| crystal | space group | system | theory | remark | smallest-magnitude principal value of the ⁹¹Zr hyperfine tensor [MHz] | ⁹¹Zr principal hyperfine coupling constant of intermediate magnitude [MHz] | zirconium-91 principal hyperfine coupling (largest in magnitude) [MHz] |
|---|---|---|---|---|---|---|---|
| monoclinic ZrO2 | P21/c | Ti on Zr's site next to interstitial O, charge -1, spin 1/2, about C1 symmetry, nucleus: Zr with 8 O at 2.07 to 2.35 Å, 2.13 Å from the atom with the most spin | hybrid DFT (HSE06) | this charge is never the stable one; the isotropic part is numerically unsure by about 3 MHz; the isotropic part lacks core polarization | 14.7 | 15.2 | 16.1 |